Q: What does r²SCAN+rVV10 give for initially bare InP(110), after adsorbing 24.5 O per nm² (1.47 nm² cell) (remark: a rebuilt layer, which a real surface needn't reach; from a provisional projection)?
A: The baseline mean ICOHP per surviving In–P back bond, prior to modification, surface In that goes on to bond 1 added O is -4.36 eV and the final-state average ICOHP of the unbroken back bonds to P of surface In atoms having 1 added O neighbors is -4.53 eV.